formula, space group, case, method, remark, result
gaseous CaMe, -, name: methylcalcium, ωB97X-D3(BJ), -, Hirshfeld charge on the Ca atom 0.43 e; Hirshfeld charge on the methyl ligand -0.43 e; Hirshfeld spin population on the Ca atom 0.94; Hirshfeld spin population on the methyl ligand 0.06
"Hf0.5Zr0.5O2:Ge (Pca2₁, Ge on 6.25% of cation sites)", -, "(111) film with εxx = εyy = +1% in the film plane, one Hf15Zr15Ge2O64 SQS supercell, homogeneous reversal via space group Pbcm, O atoms traversing the cation planes", r2SCAN+rVV10, -, volume per cation site (at the transition state) 33.11 Å³; computed band gap (at the transition state) 4.1 eV
"methylated a-SiO2 representing SiOCH, with surface densities of 2.8 nm⁻² for Si-CH3 and 1.4 nm⁻² for OH", -, "reaction O-H* + Ru(EtCp)2 → O-Ru(EtCp)* + EtCpH (Ru(EtCp)2 = bis(ethylcyclopentadienyl)ruthenium) at a full inhibitor layer of (tert-butyl)(dimethylamino)dimethylsilane (bound by SiMe2(tBu)(NMe2) + H* → SiC6H15* + C2H7N; 0.7 per nm²), 10 Pa gas pressure, 1.45 nm² cell", transition-state theory on optB88-vdW//r2SCAN+rVV10, not checked against measurements; one patch of a glass that a learned potential made; the slab may have a lower form; with estimated vibrations, Arrhenius activation energy of the reaction from the adsorbed state (250 °C) 2.30 eV; log10 of the rate constant of the reaction from the adsorbed state in s⁻¹ (250 °C) -9.0; log10 of the reverse rate constant in s⁻¹ (250 °C) 7.3; Arrhenius activation energy of desorption of the gaseous product (250 °C) 1.44 eV; log10 of the rate constant of desorption of the gaseous product in s⁻¹ (250 °C) 5.4; log10 of the reaction probability per collision (250 °C) -19.7
gas-phase reaction Ti(NEt2)(OMe)3 → TiH(OMe)3 + EtN=CHMe, -, -, CCSD(T)//PBE0-D3(BJ), not checked against measurements, reaction enthalpy at 298 K 171.8 kJ/mol
a-InGaZnO4 cooled at a rate of 270 × 10¹² K/s, -, "O atom (bonded to 2 In and 2 Zn at 1.92 to 2.30 Å), defect-free, melt-quenched sample 3", LAK on r2SCAN geometries, such values missed their lab check; a learned potential made the glass, quadrupole coupling C_Q of ¹⁷O 0.89 MHz
TiN(001)/m-HfO2(010)/TiN(001) stack with 3.7 extra O atoms per nm², -, Hf atom (bonded to 6 O at 1.99 to 2.21 Å; bonded to the added O; 3.1 Å into the monoclinic HfO2(010) from the electrode's outer plane) at interstitial O (1.7 Å into the monoclinic HfO2(010) from the electrode's outer plane) in a stack, LAK ΔSCF on r2SCAN geometries, "atoms' shifts narrowly missed their lab check; one small model of the interface; includes a wider rearrangement of the stack; a final state screened by an electron from the metal, up to 1 eV under the poorly screened one; the frozen core made Hf's shifts 21% too large in test molecules", core-level Hf 4f binding-energy shift (relative to the same atom without the defect) -0.52 eV
glassy Si2N2O, -, "reaction Si-N + HBr → Si-Br + H-N of one molecule with one Si-N bond, at one 1.75 Å bond picked as typical, with the attacked Si bonded to 2 O and 2 N, and the leaving N to 3 Si at angles of 131° and 132° to the bond, in the product", r2SCAN+rVV10, a learned potential made the glass, distance from the attacked Si to the leaving N 3.30 Å; distance from the attacked Si to the molecule's Br 2.23 Å; distance from the molecule's Br to the transferred H 3.07 Å; distance from the leaving N to the transferred H 1.01 Å
interstitial Ga in organosilicate glass (SiCOH) with a CH3/Si ratio of 2/3, -, "charge state 0, averaged over the lowest-energy site in each cell", r²SCAN, this method missed its lab check; the glass is a bond-switching model, distance from Ga to its nearest atom 2.81 Å
bare (110) face of tungsten, -, "reaction MoF6 → MoF5* + F* at a full inhibitor layer of bis(dimethylamino)dimethylsilane (bound by SiMe2(NMe2)2 → SiC4H12N* + C2H6N*; 1.3 per nm²), 10 Pa gas pressure, 1.48 nm² cell", transition-state theory on rev-vdW-DF2//r2SCAN+rVV10, "not checked against measurements; an unconfirmed saddle; other bonds change too; the inhibitors move aside, over an unknown barrier; with estimated vibrations", "log10 of the net rate per site in s⁻¹, ignoring competing reactions (250 °C) 4.2; log10 of the net rate per site in s⁻¹, ignoring competing reactions (400 °C) 4.1; log10 of the net rate per site in s⁻¹, ignoring competing reactions (550 °C) 4.1"
amorphous Ga-Zn oxide (Ga:Zn = 5:1), -, "Ga atom (neighbours O at 1.86, 1.87, 1.91 and 1.91 Å; nearest metal Ga at 2.84 Å; 1.83 Å from the defect) at an O vacancy (charge +1; the missing O was bonded to 3 Ga; nearest metals Ga at 1.7 Å, Ga at 1.8 Å, Ga at 2.3 Å, Ga at 3.4 Å and Ga at 3.4 Å)", r²SCAN, not checked against measurements; a learned potential made the glass; this method's Ga and In couplings were 30 to 70% too small in two measured radicals; the isotropic part lacks core polarization; this form is never the stable one in HSE06, isotropic ⁶⁹Ga hyperfine coupling 336 MHz; principal ⁶⁹Ga hyperfine value (smallest in size) 306 MHz; principal ⁶⁹Ga hyperfine value (middle in size) 310 MHz; principal ⁶⁹Ga hyperfine value (largest in size) 391 MHz
gaseous ZnMe(NCO), -, name: (isocyanato)(methyl)zinc, PBE0-D3(BJ)//ωB97X-D3(BJ), not checked against measurements; an electronic state is unsure, vertical ionization energy 10.33 eV
HfO2/SiO2 on Si(001) (model 2), -, Si atom (bonded to 3 Si at 2.35 to 2.38 Å; 0.0 Å from the defect's centre; 0.4 Å into the Si from the Si/SiO2 interface at the channel's upper face) at a Si dangling bond (backed by three Si) (charge -1; 0.4 Å into the Si from the Si/SiO2 interface at the channel's upper face) in a stack, r2SCAN ΔSCF on HSE06 geometries, atoms' shifts narrowly missed their lab check; one small model of the interface; the frozen core made Si's shifts 12% too large in test molecules, core-level Si 2p binding-energy shift (relative to the same atom without the defect) -1.43 eV
hydroxylated β-Ga2O3(010) at a terminal OH coverage of 5.8 nm⁻² and a bridging OH coverage of 5.8 nm⁻², -, "Hf atom (in Cl3Hf; bonded to 3 Cl, and to 3 O of the surface) of the adsorbed product of the step O-H* + HfCl4 → O-HfCl3* + HCl, areal coverage of 0.73 per square nanometer", PBEsol ΔSCF on r2SCAN+rVV10 geometries, not checked against measurements; the product may have lower forms; less sure for a transition metal in a compound, core-level Hf 4f7/2 binding-energy shift (relative to Hf bonded to 4 Cl in gaseous HfCl4) -1.99 eV
monoclinic HfO2, "P2_1/c, No. 14", "Ag interstitial defect (Ag(i)), total magnetic moment 0 μB for q = +3 and 1 μB for q = +2", r²SCAN, such values missed their lab check, "relaxation energy (charge +3, from the geometry of charge +2) 0.85 eV; Huang Rhys factor (charge +3, from the geometry of charge +2) 18; effective phonon energy (charge +3, along the +3/+2 configuration coordinate) 38 meV; relaxation energy (charge +2, from the geometry of charge +3) 1.04 eV; Huang Rhys factor (charge +2, from the geometry of charge +3) 24; effective phonon energy (charge +2, along the +3/+2 configuration coordinate) 38 meV"
adsorbate-free rutile SnO2(110), -, "etch step CHF3(g) → CF2 (near the surface, with no covalent bond to it) + F (on 1 Sn) + H (on 1 O) (CHF3 breaking its C-F bond), A_cell = 1.29 nm²", r2SCAN+rVV10, sensitive to the slab's thickness; the product is barely a minimum, zero-point correction to the reaction energy (from the separated reactants to the product) -0.09 eV
4-monolayer MoS2 film in the AbA/BcB/CaC/AbA configuration, -, "site letters run upward through the stack, cations lowercase and anions uppercase", rev-vdW-DF2, not checked against measurements, lattice constant (fixed at the lone layer's) 3.163 Å; interlayer binding energy (per interface) 22.66 meV/Å²; electrostatic potential step (vacuum above minus below) -189.2 mV; out-of-plane 2D polarization (positive upward) -1.675 pC/m
bare (0001) face of ruthenium, -, "reaction [C6H15O3Si]* + Hf(MeCp)2Me(OMe) → Me* + [C6H15O3Si]Hf(MeCp)2(OMe)* (Hf(MeCp)2Me(OMe) = methoxo(methyl)bis(methylcyclopentadienyl)hafnium) at a full inhibitor layer of trimethoxy(propyl)silane (bound by Si(nPr)(OMe)3 → SiC6H15O3* + ½ H2; 1.9 per nm²), 10 Pa gas pressure, 1.57 nm² cell", transition-state theory on r2SCAN+rVV10, "not checked against measurements; the product can fall back, so it assumes a further step that takes 1 s; with estimated vibrations", "log10 of the net rate per site in s⁻¹, ignoring competing reactions (150 °C) -19.5; log10 of the net rate per site in s⁻¹, ignoring competing reactions (250 °C) -17.3; log10 of the net rate per site in s⁻¹, ignoring competing reactions (350 °C) -17.3"
"Ce:Hf0.5Zr0.5O2 in the non-polar Pbcn phase, 6.25% Ce on cation sites", -, "lattice-matched to the polar phase's (001) plane under -3% biaxial strain, own minimum-energy orientation, cation disorder from a single Hf15Zr15Ce2O64 SQS", r2SCAN+rVV10, not checked against measurements, energy relative to the polar Pca21 film 22.1 meV per formula unit
Ta(110) with one top-layer Ta atom replaced by In, -, -, rev-vdW-DF2, -, height of In above the clean surface's top atoms 0.35 Å; displacement of In from the lattice site 0.35 Å; distance from In to the nearest Ta 3.01 Å; Bader charge of In -0.42 e; largest displacement of a host atom 0.13 Å
the gas-phase dissociation Zn(OEt)2⁻ → Zn(OEt)⁻ + OEt, -, -, ωB97M-V//ωB97X-D3(BJ), not checked against measurements; a structure keeps a stray imaginary mode, dissociation energy at 0 K 2.20 eV
the gas-phase dissociation MoF4Cl2⁺ → MoF3Cl2⁺ + F, -, -, ωB97M-V//ωB97X-D3(BJ), not checked against measurements, dissociation energy at 0 K 1.81 eV
amorphous In-Ga-Zn-O (In:Ga:Zn = 2:1:1), -, "O atom (neighbours Ga at 1.87 Å (which has 4 O), Zn at 1.96 Å (4 O), In at 2.21 Å (6 O), In at 2.59 Å (6 O)), defect-free, melt-quenched sample 7", HSE06 ΔSCF on r2SCAN geometries, not checked against measurements; a learned potential made the glass, core-level O 1s binding-energy shift (relative to its element's mean in the defect-free film) 0.17 eV
reaction BC* → B* + C* on Al/Ir-terminated IrAl(110), -, -, harmonic transition-state theory on optB88-vdW//rev-vdW-DF2, the same calculation in rev-vdW-DF2 missed its lab check on barriers, "log10 of the forward rate constant in s⁻¹ (200 °C) -0.7; log10 of the forward rate constant in s⁻¹ (300 °C) 1.7; log10 of the forward rate constant in s⁻¹ (400 °C) 3.5; log10 of the backward rate constant in s⁻¹ (300 °C, per site at unit coverages) 3.7"
(001)-oriented ferroelectric KNbO3 film (P4mm) sandwiched between short-circuited TiC(001) electrodes, -, "16 cation planes thick, ending in NbO2 below and KO above, rock-salt TiC strained to fit the film, abrupt single-domain model, polarized toward the top interface", r2SCAN+rVV10, "not checked against measurements; the electrode is strained by up to 8.1%; sensitive to the k-mesh; carriers spilled into the film in r2SCAN+rVV10, so barriers and fields reflect a pinned band edge, not the interface", out-of-plane electric field in the film (negative if it opposes the polarization) -2.0 MV/cm